- 4H-silicon carbide, native silicon interstitial (Si_{i}), 4H polytype, charge +1, spin 1/2, about C1 symmetry, nucleus: C with 5 Si at 1.86 to 2.04 Å, 2.0 Å from the atom with the most spin: PBEsol on HSE06 geometries (remark: this charge is never the stable one; probably depends on the cell's size; sensitive to the k-mesh; rough, as it's sensitive to the k-mesh) A_iso(¹³C) 63.1 MHz, dipolar ¹³C hyperfine coupling constant T (A∥ = a_iso + 2T) -0.71 MHz